{"formula": "Hf3ZrS5Te3", "sg": "Pm, #6", "case": "neutral tellurium vacancy (next to 1 Hf and 2 Zr), 24-atom cell", "xc": "vdW-DF2", "remark": "doubtful: the moment doesn't fit the electron count, so bands are partly filled on this k-mesh", "net spin magnetization integrated over the cell [μB]": 0.769, "largest local magnetic moment (spin contribution) [μB]": 0.223}
{"formula": "LiSrCrF6", "sg": "P312, #149", "case": "neutral fluorine self-interstitial, 27-atom cell", "xc": "PBEsol", "net spin magnetization integrated over the cell [μB]": 8, "largest local magnetic moment (spin contribution) [μB]": 2.776}
{"formula": "α-Cu3V2O8", "sg": "P-1", "case": "P substituting for V, 1 in 4", "xc": "LDA+U", "net spin magnetization integrated over the cell [μB]": 6, "largest local magnetic moment (spin contribution) [μB]": 0.693}
{"formula": "US2O9", "sg": "P-1, #2", "case": "nitrogen-on-oxygen substitution (site 2 of 9), 2.78% N", "xc": "PBEsol+SOC", "net spin magnetization integrated over the cell [μB]": 0.960, "largest local magnetic moment (spin contribution) [μB]": 0.592, "largest orbital moment magnitude on any atom [μB]": 0.141}
{"formula": "In7GaPAs7", "sg": "P1, #1", "case": "neutral indium vacancy (site 3 of 7), 32-atom cell", "xc": "PBEsol", "remark": "doubtful", "net spin magnetization integrated over the cell [μB]": 0.401, "largest local magnetic moment (spin contribution) [μB]": 0.086}
{"formula": "RbAgI2", "sg": "I-4m2", "case": "neutral Ag interstitial, 36-atom cell", "xc": "DD-r2SCANH", "remark": "doubtful", "net spin magnetization integrated over the cell [μB]": 1}
{"formula": "CaCrF6", "sg": "R-3, #148", "case": "neutral fluorine vacancy, 32-atom cell", "xc": "r²SCAN", "net spin magnetization integrated over the cell [μB]": 9, "largest local magnetic moment (spin contribution) [μB]": 2.228}
{"formula": "Ga6AlP3As4", "sg": "Cm, #8", "case": "neutral arsenic vacancy (site 1 of 4), 42-atom cell", "xc": "HSE06", "remark": "doubtful", "net spin magnetization integrated over the cell [μB]": 1}